Calculated properties

| Formula | Symmetry | Method | Result |
|---|---|---|---|
| Na4SeS3 | P3m1 | GGA-PBEsol | GH 14.27 GPa; E_Hill 36.22 GPa; ω_max(Γ) of the simulation cell 433.6 cm⁻¹; NaSe–NaS mixing energy (P63/mmc endmembers as reference) 6.414 meV per atom; polycrystalline Poisson's ratio ν (Hill average) 0.269; longitudinal wave speed cL in a polycrystal 4.275 km/s |
| monoclinic Sr2ZnPBi | P21/m, no. 11 | GGA-PBEsol | GH 19.36 GPa; E_Hill 48.91 GPa; polycrystalline Poisson's ratio ν (Hill average) 0.263; longitudinal wave speed cL in a polycrystal 3.362 km/s; transverse elastic wave velocity in the polycrystal 1.906 km/s |